Simulation summary

amorphous Ga2O3, metal with a share of the trapped electrons at interstitial H (charge -1; with two electrons trapped on metals); r2SCAN ΔSCF (remark: not checked against measurements; a learned potential made the glass; without the cell's charged background, about 0.2 eV higher per unit of positive charge; most sites include a lasting rearrangement of the glass; most sites are probably less stable than at charge +1); site-averaged Ga 2p CLS (29 Ga sites, site BE minus mean Ga BE in the defect-free film): -0.55 eV; lowest Ga 2p binding energy shift among 29 Ga sites with respect to the Ga average in the defect-free film: -1.20 eV; Ga 2p core-level binding energy shift relative to the Ga average in the defect-free film (maximum over 29 sites where the atom is Ga): 0.09 eV; average Ga 2p chemical shift for gallium bonded to 3 O (20 sites, relative to the mean gallium binding energy in the defect-free film): -0.57 eV; average Ga 2p chemical shift for gallium bonded to 4 O (8 sites, relative to the mean gallium binding energy in the defect-free film): -0.57 eV
hydrogen atom adsorbed on the clean (10-10) facet of AlN, coverage 1.08 per nm²; HSE06-D3//r2SCAN+rVV10 (remark: not checked against measurements); adsorption energy E_ads (negative = exothermic): -2.54 eV; adsorption energy per half H2 molecule consumed, free H2 as reference: -0.28 eV
monoclinic HfO2 in P21/c, Nb on Hf's site, charge -1, spin 1, about C1 symmetry; PBEsol on HSE06 geometries; total hafnium spin population: 0.20 electrons; total niobium spin population: 1.31 electrons; total oxygen spin population: 0.49 electrons
otherwise clean pseudomorphic Si0.5Ge0.5(001)-2×1 on Si (−2.0% in-plane strain), reaction Cl* + H* → HCl(g) (recombinative desorption) at neighbouring atoms of two dimers in one row (Ge-Cl and Ge-H), 2.36 nm² cell; transition-state theory on r2SCAN+rVV10 (remark: this method missed its lab check on barriers; one random arrangement of the alloy; the products lie above the transition state; the saddle may be that of another motion); log10 of the rate coefficient for crossing the barrier, in s⁻¹, at 400 °C: 3.8; log10 of the rate coefficient for crossing the barrier, in s⁻¹, at 600 °C: 6.3; log10 of the rate coefficient for crossing the barrier, in s⁻¹, at 800 °C: 7.8; log10 of the rate coefficient for crossing the barrier, in s⁻¹, at 1000 °C: 8.8
gaseous CF2ICF2I, name: tetrafluoro-1,2-diiodoethane; binary-encounter-Bethe (BEB) theory on Hartree-Fock orbitals with an ωB97M-V threshold (remark: not checked against measurements); electron-impact ionisation rate coefficient for Maxwellian electrons at kT = 2 eV: 4.3e-16 m³/s; electron-impact ionisation rate coefficient for Maxwellian electrons at kT = 3 eV: 3.4e-15 m³/s; electron-impact ionisation rate coefficient for Maxwellian electrons at kT = 5 eV: 2.1e-14 m³/s; electron-impact ionisation rate coefficient for Maxwellian electrons at kT = 10 eV: 1.1e-13 m³/s
gas-phase dissociative electron attachment e⁻ + PH2(NHtBu) → PH(NHtBu) + H⁻; ωB97M-V//ωB97X-D3(BJ) (remark: not checked against measurements); 0 K thermochemical threshold energy: 2.42 eV
antiparallel bilayer of MoSe2 in AbA CbC stacking, sites lettered from the bottom, anions in capitals; r2SCAN+rVV10 (remark: not checked against measurements); energy relative to AbA BaB stacking: 20.10 meV per unit cell
amorphous In-Zn oxide (In:Zn = 1:2), In atom (neighbours O at 2.08, 2.08, 2.13, 2.13 and 2.18 Å; nearest metal Zn at 2.98 Å; 3.24 Å from the defect) at interstitial H (charge 0; as H on metal; nearest metals Zn at 1.8 Å, Zn at 1.8 Å, Zn at 1.9 Å, Zn at 2.8 Å and In at 3.2 Å); DFT-r2SCAN (remark: a learned potential made the glass; this form is never the stable one in HSE06); s-like net spin within the atom's PAW radius: -0.001 electrons; p-electron spin moment of the atom within its PAW sphere: -0.002 electrons; local d spin magnetization in the PAW sphere: 0.001 electrons
a-InGaZnO4 model prepared by cooling at 270 K/ps, O atom (bonded to 1 In and 3 Zn; 2.71 Å from the defect) at an O vacancy (charge 0; the missing O was bonded to 1 In, 1 Ga and 2 Zn; nearest metals Ga at 1.5 Å, In at 1.9 Å, Zn at 2.2 Å, Zn at 2.5 Å and In at 3.5 Å); DFT-r2SCAN (remark: such values missed their lab check; a learned potential made the glass); ¹⁷O quadrupolar coupling constant C_Q: 1.81 MHz; asymmetry parameter of the nuclear quadrupole interaction: 0.21
O atom loss from gas-phase TaO2⁻ to give TaO⁻; ωB97M-V//ωB97X-D3(BJ) (remark: not checked against measurements); D(0 K): 8.02 eV
NiSi2 in Fm-3m, Ni vacancy; RPBE (remark: the same calculation in r2SCAN missed its lab check on diffusion in compounds; which defect holds an off-stoichiometry is unsure); E_a of diffusion including the defect formation energy, stoichiometric compound at 300 °C: 2.64 eV
gaseous Et2S, name: diethyl sulfide; binary-encounter-Bethe (BEB) theory on Hartree-Fock orbitals with an ωB97M-V threshold (remark: not checked against measurements); total electron ionization cross section at 70 eV: 14.8 Å²; total electron ionization cross section at 100 eV: 14.2 Å²; total electron ionization cross section at 200 eV: 11.1 Å²; total electron ionization cross section at 500 eV: 6.38 Å²; total electron ionization cross section at 1000 eV: 3.84 Å²
protonolysis reaction WF6(g) + HCl(g) → WClF5(g) + HF(g); ωB97X-D3(BJ); ΔS‡(298 K, 1 bar) relative to separated reactants on the singlet surface: -130.1 J/(mol K); zero-point vibrational energy contribution to the enthalpy of activation from separated reactants along the singlet path: 2.6 kJ/mol
amorphous In-Ga-Zn-O (In:Ga:Zn = 2:3:1), O atom (of those within 4 Å) whose 1s level changes most at an O vacancy (charge +2); HSE06 ΔSCF on r2SCAN geometries (remark: not checked against measurements; a learned potential made the glass; some sites include a lasting rearrangement of the glass); O 1s ΔBE spread (1σ over 7 sites): 0.40 eV
the reactant complex of the gas-phase abstraction Ir(MeCp)(chd) + CH3 → Ir(cyclo[C(CH2)CHCHCHCH])(chd) + CH4, doublet; chd: 1,3-cyclohexadiene; PBE0-D3(BJ)//ωB97X-D3(BJ) (remark: not checked against measurements); H(298 K) − ΣH(free reactants, 298 K): -3.5 kJ/mol
SiO2(101) surface (α-cristobalite) bearing 4.9 OH/nm² as single silanols, reaction O-H* + VO(OiPr)3 → O-VO(OiPr)2* + iPrOH (first ligand exchange), 1.63 nm² cell; r2SCAN+rVV10; net charge of the reacting H atom from Bader analysis of the transition state: 0.65 e; net charge of the reacting V atom from Bader analysis of the transition state: 2.25 e
a free-standing (210) film of 9 cation layers cut from rock salt (Fm-3m) MgO, bare; one-shot HSE06 on r2SCAN+rVV10 orbitals and geometries (remark: this method missed its lab check; the k-mesh can miss a band edge); mean bulk-based ionization potential (IP) of the top and bottom surfaces: 6.42 eV
antipolar orthorhombic HfO2 (Pbca) with 6.25 cat.% Y, 3.12 cat.% Si and charge-compensating oxygen vacancies (1.56% of O sites), stress-free, one quasi-random Hf29Y2SiO63 cell; DFT-PBEsol (remark: not checked against measurements); calculated E_gap (counting any defect levels): 4.21 eV
amorphous Ga-Zn oxide (Ga:Zn = 5:1), Zn atom (bonded to 5 O; 2.39 Å from the defect) at interstitial H (charge -1; as a hydroxyl; nearest metals Zn at 2.4 Å, Ga at 2.4 Å, Ga at 2.9 Å, Ga at 3.1 Å and Ga at 3.6 Å); LAK on r2SCAN geometries (remark: such values missed their lab check; a learned potential made the glass; metals trap two of the electrons, and in HSE06 such forms are almost never as stable as charge +1; includes a lasting rearrangement of the glass); ⁶⁷Zn quadrupole coupling constant (C_Q): 9.4 MHz
dissociative electron attachment to gas-phase (CF3CO)2O forming CF3⁻ and CF3C(O)OCO, parent molecule: trifluoroacetic anhydride; ωB97M-V//ωB97X-D3(BJ) (remark: not checked against measurements); 0 K thermochemical threshold energy: 2.00 eV
the reaction AlH2(CH2CHCH2)* → AlH(CH2CHCH2)* + H* on Al/Ir-terminated IrAl(110); harmonic transition-state theory on optB88-vdW//rev-vdW-DF2 (remark: the same calculation in rev-vdW-DF2 missed its lab check on barriers); 300 °C reverse rate constant per site at unit coverages, log10(k/s⁻¹): 12.4; log10 of the reactive sticking coefficient at 300 °C: 0.0
gaseous Co(acac), name: (acetylacetonato)cobalt; ωB97X-D3(BJ); center-to-ligand Co-O separation: 1.913 angstrom; bond angle ∠(O–Co–O): 108 °
surface step CH3CHC(O)CHCHCHCH* + O* → CH3CHC(O)CHCHCHC* + OH* on the (111) face of rhodium; rev-vdW-DF2 (remark: this method missed its lab check); activation energy relative to the separately adsorbed reactants: 1.28 eV
HCOO(ads) → CO2(ads) + H(ads) on the Mo(111) surface; r2SCAN+rVV10//rev-vdW-DF2 (remark: not checked against measurements); reaction energy at infinite separation of the adsorbed species: -0.36 eV
pair of neutral V and Tc atoms in vacuum, lowest electronic state found, head-on collision, by centre-of-mass energy; scalar-relativistic LDA (remark: not checked against measurements); distance of closest approach at 1 eV: 1.395 angstrom; distance of closest approach at 3 eV: 1.366 angstrom; distance of closest approach at 10 eV: 1.293 angstrom; distance of closest approach at 30 eV: 1.170 angstrom; distance of closest approach at 100 eV: 0.981 angstrom; distance of closest approach at 300 eV: 0.791 angstrom
(O2)_i in amorphous In–Ga–Zn–O (In:Ga:Zn = 3:2:1), at a site beside a void where it rests at charge 0 as a triplet O2 molecule, with O bonded to no metal, and O bonded to no metal, Fermi level at the conduction band minimum, against O2 gas; DFT-HSE06 (remark: a learned potential made the glass; not checked against measurements, and a related check on crystals missed; without dispersion; one site in one model); E_f (q = 0): 1.37 eV; E_f (q = -1): 0.78 eV; E_f (q = -2): 0.85 eV
gas-phase reaction HfF4(SMe2) → HfF4 + Me2S; a collision-limit estimate on PBE0-D3(BJ) (remark: not checked against measurements); upper bound on log10(k∞/s⁻¹) at 200 °C: 9.5; upper bound on log10(k∞/s⁻¹) at 300 °C: 10.9; upper bound on log10(k∞/s⁻¹) at 400 °C: 11.8
graphene with an adsorbed Ni_3 cluster, lowest heaped or upright form; r2SCAN+rVV10; shortest Ni-Ni distance in the cluster: 2.23 angstrom; shortest bond length to surface C: 2.03 angstrom; net atomic charge summed over the cluster, Bader method: 0.45 e; Hirshfeld net spin population N↑ − N↓ of the cluster: 2.1 Bohr magnetons; adhesion energy of the cluster to the support, without cluster relaxation energy (positive = attractive): 2.27 eV
silicon, complex formed by a substitutional C impurity and interstitial C, charge -1, spin 1/2, about C2v symmetry, nucleus: Si with 1 C at 1.85 Å and 3 Si at 2.34 to 2.43 Å, 2.77 Å from the atom with the most spin, mean of 2 alike; PBEsol on HSE06 geometries; spin density integrated over the atom's Voronoi cell: 0.037 electrons
bare (111) facet of bixbyite-structured In2O3, reaction In* + 3 HCl(g) + 2 N2H4(g) → In vacancy holding 3 H + InCl3(N2H4)2(g) at a top In atom (originally bonded to 5 O), 1.78 nm² cell; ωB97M-V//r2SCAN+rVV10 (remark: not checked against measurements); net reaction energy per atom removed: -3.71 eV
Al2O3/GaN(0001), Al atom (bonded to 5 O at 1.78 to 2.00 Å; 3.6 Å into the amorphous Al2O3 from the interface at the N face (000-1) of GaN) in a stack; DFT-HSE06 (remark: one small model of the interface; the glass has partly ordered); q_IAO(Al) in the ground state: 1.31 e
bare rutile TiO2(110), ordered monolayer of the thiol C8H18S (R-SH → RS* + H*, R = octyl, H* on a surface anion), 5.23 molecules per nm², 2 per cell; optB88-vdW on rev-vdW-DF2 geometries (remark: not checked against measurements; sensitive to the slab's thickness; not every molecule is bonded to the surface; protons moved, so the layer isn't quite the equation's product); reaction energy per molecule relative to the uncoated surface and gas-phase molecules (negative = favorable): -1.55 eV